{"formula": "MoCl5 on the bare p(2×2)-reconstructed Ge(100) surface with buckled dimers", "case": "coverage 0.78 per nm², intact", "xc": "r2SCAN+rVV10", "shortest bond from adsorbate Cl to surface Ge [Å]": 2.35, "largest Δd(Mo-Cl) on adsorption [Å]": 0.247}